Calculated properties

- reduced-density amorphous InGaZnO4 (ρ = 5.53 g cm⁻³), O atom (bonded to 1 In, 1 Ga and 1 Zn; 3.56 Å from the defect) at an O vacancy (charge +2; the missing O was bonded to 1 In, 1 Ga and 1 Zn; nearest metals Ga at 1.8 Å, Zn at 1.8 Å, In at 2.2 Å, Zn at 2.8 Å and Zn at 3.3 Å): HSE06 on r2SCAN geometries (remark: such values missed their lab check; a learned potential made the glass) quadrupole coupling C_Q of ¹⁷O 5.22 MHz
- amorphous In-Ga-Zn oxide (In:Ga:Zn = 3:1:2), O atom (of a hydroxyl; neighbours Zn at 1.99 Å (which has 4 O), In at 2.16 Å (6 O), Ga at 2.30 Å (5 O); H at 0.973 Å; 0.97 Å from the defect) at interstitial H (charge +1; as a hydroxyl; nearest metals Zn at 2.5 Å, In at 2.7 Å, Ga at 2.8 Å, Ga at 3.0 Å and In at 3.1 Å): DFT-r2SCAN (remark: such values missed their lab check; a learned potential made the glass; the structure isn't a minimum in HSE06) quadrupole coupling C_Q of ¹⁷O -5.94 MHz, field-gradient asymmetry η 0.56